Compound, Space group, Functional, Net magnetic moment [μB/atom]
Ba6Cu2Zn, Immm, DFT (r2SCAN), 0.0
Ti5Ir4Pd, P4/mmm, DFT (r2SCAN), 0.0
Ca2BiIrO6, P21/c, DFT (r2SCAN), 0.0
ScTiAs, P4/nmm, DFT (r2SCAN), 0.0
RhPt2, P-3m1, DFT (r2SCAN), 0.0
Li2CuPdF6, P1, DFT (r2SCAN), 0.0
La7GaCl12, R-3, r²SCAN+rVV10, 0.0
MnRuAs2, Pmn21, DFT (r2SCAN), 0.8
CaCo2Mn4O12, C2, r²SCAN+U+rVV10, 0.6
Y4CoSe2S, P2/m, DFT (r2SCAN), 0.0
MnTiO4, I-4m2, r²SCAN+U, 0.5
ZnAlF6, R-3, DFT (r2SCAN), 0.1
vanadium oxydibromide, Immm, r²SCAN+U+rVV10, 0.2
MnGaBrCl4, C2/m, r²SCAN+U+rVV10, 0.0
Li4GaOsO6, C2, DFT (r2SCAN), 0.0
NaInNpCl6, P-31c, r²SCAN+rVV10, 0.3
SrReF6, Fm-3m, DFT (r2SCAN), 0.0
Ba2CaMnFe2F14, C2/c, r²SCAN+U, 0.2
Hf5Mn4Co, P4/mmm, DFT (r2SCAN), 0.5
RbTl2NpBr6, P21/c, r²SCAN+U, 0.4
SrHgPaBr6, P-31c, r²SCAN+rVV10, 0.1
KCaCoCl5, C2/c, r²SCAN+U+rVV10, 0.0
RbMnIO6, P312, DFT (r2SCAN), 0.0
Ag5PdF8, I-4, DFT (r2SCAN), 0.1
FePd3Al4, P4/mmm, DFT (r2SCAN), 0.0
Zr2Ti3Ir, R-3m, DFT (r2SCAN), 0.0
MnRhTe, F-43m, DFT (r2SCAN), 1.4
RbSnMoF6, Imma, r²SCAN+U, 0.0
RuOF2, P21/c, DFT (r2SCAN), 0.0
3R-niobium disulfide, R3m, r²SCAN+rVV10, 0.0
EuIr2, Fd-3m, DFT (r2SCAN), 2.1
CaCu3Ni4O12, Im-3, r²SCAN+U, 0.1